At the HSE06-D3(BJ)//r2SCAN+rVV10 level, the reaction Zn(C2H5)2(g) → ZnC2H5* + C2H5* (dissociative adsorption; ZnC2H5 goes to the As atom and C2H5 to the Ga atom) at two bonded surface atoms (bare Ga and bare As) on clean GaAs(110) (1.35 nm² cell) (remark: not checked against measurements) shows a ΔE_ads before reaction (negative if bound) of -1.14 eV and an E_rxn (product vs. separated reactants) of -1.81 eV.
At the HSE06-D3(BJ)//r2SCAN+rVV10 with a CCSD(T) cluster correction level, the reaction O-InMe2* + MeOH → O-InMe(OMe)* + CH4 (co-reactant's ligand exchange; following O-H* + InMe3 → O-InMe2* + CH4; the grafted In is bonded to one O and one OH of the surface) on α-cristobalite SiO2(101) with 4.9 single silanols per nm² (1.63 nm² cell) (remark: not checked against measurements) shows a pre-reaction adsorption energy (negative = energetically favorable) of -0.86 eV, a reaction energy after byproduct desorption, relative to the separated reactants of -0.96 eV, a ΔE (separated reactants → adsorbed products, before desorption) of -1.08 eV and a ΔE for desorption of the volatile product of 0.13 eV.